Computed values

InGaZnO<sub>4</sub> (amorphous, low density, 5.24 g/cm³), O atom (bonded to 1 In and 2 Ga; 2.87 Å from the defect) at an O vacancy (charge 0; the missing O was bonded to 2 Ga and 1 Zn; nearest metals Ga at 1.3 Å, Ga at 1.5 Å, Zn at 3.1 Å, Ga at 3.9 Å and In at 3.9 Å) by LAK on r2SCAN geometries (remark: such values missed their lab check; a learned potential made the glass) => quadrupole coupling C_Q of ¹⁷O 4.57 MHz
AlI2(iPr-amd) adsorbed on Al-terminated Ni<sub>2</sub>Al<sub>3</sub>(10-11), iPr-amd: N,N'-diisopropylacetamidinate by r2SCAN+rVV10//rev-vdW-DF2 (remark: the same calculation in rev-vdW-DF2 missed its lab check; some starts fell apart, so it may be short-lived) => adsorption energy (negative if bound) -2.15 eV, formation energy (against Al(s), CH4(g), NH3(g), HI(g) and H2(g)) 1.83 eV
metallic rhodium (No. 225), strained along the (110) plane normal, no lateral cell relaxation by DFT (r2SCAN) (remark: not checked against measurements; run without spin, though a magnetic state lies lower at the highest stress; approximate; only a few wavevectors were tested) => true stress at the first instability (by a soft phonon) 31.5 GPa, engineering tensile strain at the first instability 11.7 %
C (Fd-3m), Mg on C's site next to a vacancy of C, charge +1, spin 3/2, about C2h symmetry, nucleus: C with 4 C at 1.54 to 1.56 Å, 4.46 Å from the atom with the most spin, mean of 8 alike by r2SCAN on HSE06 geometries (remark: a state with opposed spins is lower; the ground state is unsure) => net spin on the atom (in its Voronoi cell) 0.020 electrons
zirconium(IV) silicate (No. 141), complex of the Si vacancy and substitutional F on the O site, net charge 0, electron spin 1/2, roughly Cs local symmetry by hybrid DFT (HSE06) => net spin on all the F atoms 0.00 electrons, net spin on all the O atoms 1.02 electrons, net spin on all the Si atoms 0.00 electrons, net spin on all the Zr atoms -0.02 electrons
near-interface V_O, amorphous Al<sub>2</sub>O<sub>3</sub> on 1L MoS<sub>2</sub>, interface 1, depth 6.2 Å into a-Al<sub>2</sub>O<sub>3</sub>, 3 aluminum neighbors by HISS (remark: one site in one model; one charge is only metastable; a nearby site is lower; a lower state of another sort isn't counted; includes a wider rearrangement of the stack; not converged with the cell's size; a lower structure may be missing; the same calculation in HSE06 missed its lab check) => transition level above valence band of monolayer MoS2 (+2/+1) 3.69 eV, transition level above valence band of monolayer MoS2 (+2/0) 3.24 eV
(110) surface of ZnF<sub>2</sub>, ligand transfer F* + AlCl(CH3)2 → CH3* + AlFCl(CH3), which hands CH3 to a top Zn atom (originally bonded to 5 F; already with 1 CH3 in place of as many F), 1.65 nm² surface cell by ωB97M-V//r2SCAN+rVV10 (remark: not checked against measurements) => adsorption energy before reaction (negative if bound) -2.14 eV, reaction energy (from the separated reactants to the adsorbed products, before desorption) -1.23 eV
CdF2(111), reaction Cd* + 2 F* + CO(g) → Cd vacancy + CdF2(CO)(g) at a top Cd atom (originally bonded to 7 F), 1.50 nm² cell by r2SCAN+rVV10 (remark: not checked against measurements) => overall reaction energy per atom removed 4.54 eV
O-vacancy defect near the interface of an amorphous HfO<sub>2</sub> film on amorphous Al<sub>2</sub>O<sub>3</sub>, z = 0.9 Å into a-HfO<sub>2</sub> (z = 0 at interface 1), bonding neighbors: 1 Al, 2 Hf by hybrid DFT (HSE06) (remark: one site in one model; the defect moves or rebonds away from this site; not converged with the cell's size; a lower structure may be missing; this method missed its lab check) => transition level above valence band of amorphous HfO2 (+2/0) 4.04 eV, transition level below conduction band of amorphous HfO2 (+2/0) 1.51 eV, transition level above valence band of amorphous Al2O3 (+2/0) 4.20 eV, transition level below conduction band of amorphous Al2O3 (+2/0) 1.24 eV
Sc-Al compound ScAl (No. 221), substitutional Mn on the Al site, chemical potentials bounded by the elemental phases or spontaneous vacancy formation, competing compounds not considered by RPBE on r2SCAN geometries (remark: not checked against measurements) => solution energy (Sc-rich, Mn from bulk Mn) -0.18 eV, solution energy (Al-rich, Mn from bulk Mn) 0.69 eV
molybdenum monophosphide (No. 187), freestanding 3.02 nm thick membrane with (0001) surface orientation, made, 19 atomic planes, Mo termination on each side, ordered F adsorption on the top surface at 5.5 atoms nm⁻², [11-20] transport at 300 K, from projections onto atom-centered spheres by DFT (r2SCAN) => share of the ballistic conductance (layer 6 from the top, P) 0.5 %, share of the ballistic conductance (layer 7 from the top, Mo) 7.6 %, share of the ballistic conductance (layer 8 from the top, P) 0.4 %, share of the ballistic conductance (layer 9 from the top, Mo) 7.5 %, share of the ballistic conductance (layer 10 from the top, P) 0.4 %, share of the ballistic conductance (layer 11 from the top, Mo) 7.5 %
ferroelectric o-phase (Pca21) Hf<sub>0.5</sub>Zr<sub>0.5</sub>O<sub>2</sub> (001) layer between two grounded Mo (110) contacts, 8-cation-plane ordered-alloy film, bcc Mo electrodes strained to the film's in-plane lattice, abrupt monodomain model, P referenced to cubic fluorite, top electrode's interfacial plane replaced by W, polarization directed toward the top interface by r2SCAN+rVV10 (remark: not checked against measurements) => out-of-plane zero-field polarization of the structure in the film's middle (counted from cubic fluorite) 57.6 μC/cm², electric displacement field in the film's middle 58.7 μC/cm², out-of-plane strain in the film's middle (relative to the bulk at the same in-plane lattice) -0.2 %, mean out-of-plane polar cation-anion offset in the bulk 0.29 Å
disilicon dinitride oxide (No. 36), complex of substitutional C on the N site and substitutional C on the N site, charge -1, spin 1/2, about C1 symmetry, nucleus: Si with 1 O at 1.64 Å, 2 N at 1.74 to 1.75 Å and 1 C at 1.76 Å, 4.47 Å from the atom with the most spin by hybrid DFT (HSE06) (remark: the isotropic part lacks core polarization) => principal ²⁹Si hyperfine value (smallest in size) -13.9 MHz, principal ²⁹Si hyperfine value (middle in size) -14.8 MHz, principal ²⁹Si hyperfine value (largest in size) -23.0 MHz
Sn_Si near the Si<sub>4</sub>O<sub>5</sub>N<sub>2</sub>/Si(001) interface, z = 1.2 Å into a-Si<sub>4</sub>O<sub>5</sub>N<sub>2</sub> (z = 0 at interface 2), bonding neighbors: 1 N, 3 O by HISS (remark: one site in one model; a metastable level in HSE06; includes a wider rearrangement of the stack; the same calculation in HSE06 missed its lab check) => transition level above valence band of Si (-1/-2) 1.10 eV
single Sb adatom on Ru(0001), with a quarter layer of O in hcp hollows (2×2), unreacted with the surface by DFT (PBEsol) (remark: the same calculation in r2SCAN+rVV10 missed its lab check) => binding energy against the free atom (positive if bound) 4.39 eV
diamond cubic elemental silicon (No. 227), substitutional Tc impurity, μ<sub>tot</sub>(q = +1) = 2 μB, μ<sub>tot</sub>(q = 0) = 1 μB by hybrid DFT (HSE06) (remark: such barriers missed their lab check, and real ones can be far lower) => classical capture barrier from the configuration-coordinate curves (hole capture at charge 0) 0.01 eV, Marcus capture barrier (hole capture at charge 0) 0.01 eV
anatase TiO2 (I41/amd) with Ge on 6.25% of the Ti sites (1.8×10²¹ cm⁻³), periodic array of neutral dopants, at the undoped r2SCAN lattice, no spin-orbit coupling by HSE06 on r2SCAN geometries (remark: not checked against measurements) => shift of the valence band edge on doping (aligned at the host's cores) 0.015 eV, spectral weight kept by the valence band edge 99 %, share of the valence band edge on Ge 0.0 %, shift of the conduction band edge on doping (aligned at the host's cores) 0.084 eV, spectral weight kept by the conduction band edge 89 %, share of the conduction band edge on Ge 0.0 %
4H-SiC (P63mc), Be on Si's site next to Sc on Si's site, in its lowest form at each charge by DFT (r2SCAN) (remark: not checked against measurements) => lowest principal value of the elastic dipole (positive if it expands the crystal) (charge 0) -3.2 eV, middle principal value of the elastic dipole (positive if it expands the crystal) (charge 0) 11.5 eV, highest principal value of the elastic dipole (positive if it expands the crystal) (charge 0) 20.3 eV
SiH<sub>2</sub>(NH<sub>2</sub>)-H cluster (H-rich nitride or polysilazane model) with its Si-H bond oxidized by HO<sub>2</sub>⁻ in water, alternative path (not the lowest found) via multi-step oxidation, 3 extra explicit waters, 1 M etchant by r2SCAN-D4/SMD//B3LYP-D4 (remark: this method missed its lab check; rough, as a constrained structure stands in for a saddle) => Gibbs energy barrier at 25 °C (largest rise from the reactants or any minimum reached first) 45.9 kJ/mol
single indium atom in place of Ti in the top plane of the Si/Ti-terminated C54 TiSi<sub>2</sub> (131) surface, a < b < c setting by BEEF-vdW on rescaled rev-vdW-DF2 geometries (remark: the same calculation in rev-vdW-DF2 missed its lab check on pure metals) => substitution energy (In taken from gaseous InH3 minus 3/2 H2, Ti returned to solid Ti) -0.91 eV, segregation energy (from the like site 4.6 Å deep, negative if this site is favored) -2.85 eV
otherwise unpassivated InAs(110) surface, reaction C2H5* → C2H5(g) (desorption of a radical) at a surface In atom, next to an unterminated As atom, 1.57 nm² supercell by r2SCAN+rVV10 => length of the In-C bond before it breaks 2.18 Å
zb-GaN:Sr,Sn with Sr on 4.17% and Sn on 4.17% of cation sites, fully relaxed Ga<sub>44</sub>Sr<sub>2</sub>Sn<sub>2</sub>N<sub>48</sub> supercell, one special quasi-random structure by DFT (LDA) (remark: not checked against measurements) => energy relative to the wurtzite phase 28.0 meV per formula unit
a-In–Ga–Zn–O with cation ratio In:Ga:Zn = 1:1:4, O atom (bonded to 1 In and 3 Zn at 1.93 to 2.18 Å), non-defective cell, melt-quench realization 5 by r2SCAN with semicore states (remark: such values missed their lab check; a learned potential made the glass) => quadrupole coupling C_Q of ¹⁷O -3.94 MHz
α-cristobalite SiO2(101) with 4.9 single silanols per nm², band of the Si-O stretch of OH bonded to Si (mixed with the motion of the slab's own bonds; bend of OH bonded to Si; the higher in wavenumber of 2 such; one mode per cell) at the reacting site after the step O-HfI3* + H → O-HfI2* + HI (earlier: HfI4 binds at O-H and loses I as HI), 1.6 nm² cell by r2SCAN+rVV10 (remark: not checked against measurements; the product may have lower forms) => infrared intensity (per cell, field normal to the surface) 16 km/mol